Calculated properties

HfN5Ti4 (Immm, No. 71), (0 0 1) face, 22.9 Å film by DFT-PBE → average distance from each atom to its closest neighbor 2.099 Å, film thickness measured between the outermost atomic centers 21.34 Å, separation of the closest pair of atoms 2.007 Å
D019 MoCo3 (P63/mmc), (10-10) surface, 4.4 Å film by DFT-PBE → average distance from each atom to its closest neighbor 2.441 Å, film thickness measured between the outermost atomic centers 2.664 Å, separation of the closest pair of atoms 2.440 Å
orthorhombic nickel germanide, (1 0 0) face, 10.6 Å film by DFT-PBEsol → average distance from each atom to its closest neighbor 2.342 Å, film thickness measured between the outermost atomic centers 9.865 Å, separation of the closest pair of atoms 2.304 Å
As2CuY (P4/nmm, No. 129), (1 0 0) face, 3.9 Å film by DFT-PBEsol → average distance from each atom to its closest neighbor 2.543 Å, film thickness measured between the outermost atomic centers 3.398 Å, separation of the closest pair of atoms 2.419 Å
Ga4S2SeTe (Cm, No. 8), atomically thin sheet, 2 layers by r2SCAN+D3(BJ) → average distance from each atom to its closest neighbor 2.423 Å, geometric thickness (center to center of the outermost atoms) 12.89 Å, avg. interlayer spacing 8.037 Å
Cu3In2AlO6 (C2/m), (100) surface, 15.2 Å film by DFT-PBEsol → average distance from each atom to its closest neighbor 1.887 Å, film thickness measured between the outermost atomic centers 13.60 Å, separation of the closest pair of atoms 1.790 Å
silicon dioxide (SiO2) (Pna21, No. 33), (0 1 0) face, 17.8 Å film by DFT-PBE → average distance from each atom to its closest neighbor 1.610 Å, film thickness measured between the outermost atomic centers 16.85 Å, separation of the closest pair of atoms 1.523 Å
AuGeLu (P63mc, No. 186), (11-20) face, 4.4 Å film by DFT-PBE → average distance from each atom to its closest neighbor 2.769 Å, film thickness measured between the outermost atomic centers 2.595 Å, separation of the closest pair of atoms 2.706 Å
tellurium-I, (0001) face, 7.9 Å film by DFT-PBEsol (remark: doubtful) → average distance from each atom to its closest neighbor 2.896 Å, separation of the closest pair of atoms 2.896 Å
MnNiO2 (P4/mmm, No. 123), (1 1 0) face, 4.4 Å film by DFT-PBE (remark: not the ground state) → average distance from each atom to its closest neighbor 2.111 Å, film thickness measured between the outermost atomic centers 2.285 Å, separation of the closest pair of atoms 2.110 Å
CuO2Sn (P4/nmm, No. 129), (1 0 0) face, 7.6 Å film by DFT-PBEsol → average distance from each atom to its closest neighbor 2.014 Å, film thickness measured between the outermost atomic centers 5.966 Å, separation of the closest pair of atoms 1.861 Å
FeGeSi (Ima2), (010) surface, 8.5 Å film by DFT-PBEsol → average distance from each atom to its closest neighbor 2.350 Å, film thickness measured between the outermost atomic centers 7.578 Å, separation of the closest pair of atoms 2.273 Å
wurtzite cadmium selenide, (10-10) face, 15.2 Å film by DFT-PBE → average distance from each atom to its closest neighbor 2.636 Å, film thickness measured between the outermost atomic centers 13.10 Å, separation of the closest pair of atoms 2.551 Å
Al2O3 (R3m), (11-20) surface, 10.6 Å film by DFT-r2SCAN → average distance from each atom to its closest neighbor 1.802 Å, film thickness measured between the outermost atomic centers 10.14 Å, separation of the closest pair of atoms 1.696 Å
Si4TiV (F222, No. 22), (1 1 0) face, 4.1 Å film by DFT-PBE → average distance from each atom to its closest neighbor 2.496 Å, film thickness measured between the outermost atomic centers 2.349 Å, separation of the closest pair of atoms 2.444 Å
LaIrP (I41md), (110) surface, 4.4 Å film by DFT-PBEsol → average distance from each atom to its closest neighbor 2.447 Å, film thickness measured between the outermost atomic centers 2.991 Å, separation of the closest pair of atoms 2.217 Å
Ge2Bi3SbTe8 (Pm), sheet, 1 layer by rev-vdW-DF2 → average distance from each atom to its closest neighbor 3.011 Å, geometric thickness (center to center of the outermost atoms) 11.05 Å, a-axis lattice constant 4.317 Å, unit-cell edge length b 7.488 Å
MoB4 (Immm), (110) surface, 15.2 Å film by DFT-PBEsol → average distance from each atom to its closest neighbor 1.839 Å, film thickness measured between the outermost atomic centers 13.23 Å, separation of the closest pair of atoms 1.675 Å
MoSi4W (Cmmm, No. 65), (1 0 0) face, 4.6 Å film by DFT-PBE → average distance from each atom to its closest neighbor 2.533 Å, film thickness measured between the outermost atomic centers 2.485 Å, separation of the closest pair of atoms 2.528 Å
calcium magnesium silicide (CaMgSi), (010) slab, about 9 Å thick, with Na for the outermost Mg by DFT-PBEsol → average distance from each atom to its closest neighbor 2.824 Å, geometric thickness (center to center of the outermost atoms) 8.506 Å, shortest interatomic distance between a substituted site and the remainder of the film 2.943 Å
TiGeSi (C2/c), (001) surface, 10.8 Å film by DFT-PBEsol → average distance from each atom to its closest neighbor 2.551 Å, film thickness measured between the outermost atomic centers 9.009 Å, separation of the closest pair of atoms 2.477 Å
CoPtSi4 (R-3m, No. 166), (11-20) face, 5.9 Å film by DFT-PBE → average distance from each atom to its closest neighbor 2.312 Å, film thickness measured between the outermost atomic centers 4.015 Å, separation of the closest pair of atoms 2.269 Å
C54 titanium digermanide (Fddd, No. 70), (1 0 0) face, 11.2 Å film by DFT-PBEsol → average distance from each atom to its closest neighbor 2.568 Å, film thickness measured between the outermost atomic centers 10.06 Å, separation of the closest pair of atoms 2.522 Å
WMoS3Se (Cm), sheet, 2 layers by PBE+D3(BJ) → average distance from each atom to its closest neighbor 2.422 Å, geometric thickness (center to center of the outermost atoms) 9.460 Å, avg. interlayer spacing 6.164 Å
2H-LiNbS2, (11-20) face, 6.7 Å film by DFT-PBEsol → average distance from each atom to its closest neighbor 2.414 Å, film thickness measured between the outermost atomic centers 5.220 Å, separation of the closest pair of atoms 2.366 Å
ClGaTe (Pnnm, No. 58), atomically thin sheet, 3 layers by PBE+D3(BJ) → average distance from each atom to its closest neighbor 2.368 Å, geometric thickness (center to center of the outermost atoms) 19.50 Å, avg. interlayer spacing 7.166 Å
MoTa, (010) slab, about 9 Å thick ({110} on the underlying cubic axes), with Ti for the outermost Ta by DFT-PBE → average distance from each atom to its closest neighbor 2.713 Å, geometric thickness (center to center of the outermost atoms) 6.848 Å, shortest interatomic distance between a substituted site and the remainder of the film 2.768 Å
Li3Al2 (R-3m), (0001) surface, 14.0 Å film by DFT-PBEsol → average distance from each atom to its closest neighbor 2.689 Å, film thickness measured between the outermost atomic centers 12.79 Å, separation of the closest pair of atoms 2.664 Å
NiTi2 (Fm-3m, No. 225), (1 1 1) face, 6.8 Å film by DFT-PBE → average distance from each atom to its closest neighbor 2.512 Å, film thickness measured between the outermost atomic centers 4.934 Å, separation of the closest pair of atoms 2.509 Å
chalcopyrite cadmium tin arsenide, (1 1 0) face, 6.5 Å film by DFT-r2SCAN → average distance from each atom to its closest neighbor 2.598 Å, film thickness measured between the outermost atomic centers 5.052 Å, separation of the closest pair of atoms 2.524 Å
wurtzite AlN (P63mc), (10-10) surface, 5.4 Å film by DFT-PBEsol → average distance from each atom to its closest neighbor 1.796 Å, film thickness measured between the outermost atomic centers 3.511 Å, separation of the closest pair of atoms 1.774 Å
AlCoCu (F-43m, No. 216), (1 1 0) face, 9.8 Å film by DFT-PBE → average distance from each atom to its closest neighbor 2.374 Å, film thickness measured between the outermost atomic centers 8.247 Å, separation of the closest pair of atoms 2.218 Å